Calculated properties

Within DFT (PBEsol), the (001) surface of MgCuP (P4/nmm) (18.3 Å film) is found to have a surface energy of 0.8 J/m².

Within HSE06 hybrid DFT, Ba4Li3AgHf2S10 (No. 1) is found to have a calculated band gap of 1.7 eV.

Within HSEsol, a (311) film of Li2O (about 14 Å thick, with Cu for the outermost Li) is found to have an ionization potential of 4.1 eV.

Within DFT (PBEsol), InAlPSb (P2221) is found to have a bulk modulus of 60 GPa.

The point defect Te_Al in β-Al2TiO5 (No. 63) (1 out of 12) was studied in PBEsol+DMFT, where its largest lasting moment of a d shell in the paramagnet equals 0.958 μB and its largest instantaneous moment of a d shell equals 1.401 μB.

Within r2SCAN meta-GGA, Y4Fe4InGa (No. 12) is found to have a formation energy of 0.0 eV per atom.

The (010) surface of CuNbO3 (No. 2) (d_slab = 13.5 Å) was studied in r2SCAN+D3(BJ)-ATM, where its ionization potential equals 5.4 eV.

Within HSEsol+SOC, the (100) surface of orthorhombic perovskite NaOsO3 (d_slab = 10.7 Å) is found to have a work function of 5.4 eV.